Task: estimate the HSE result for the vacancy–vacancy complex (Vac_{Zn}–Vac_{O}) in wurtzite zinc oxide (charge +2, spin 1, about Cs symmetry, nucleus: O with 3 Zn at 1.90 to 1.91 Å, 3.38 Å from the atom with the most spin).
Answer: p-orbital spin population in the atom's PAW sphere 0.062 electrons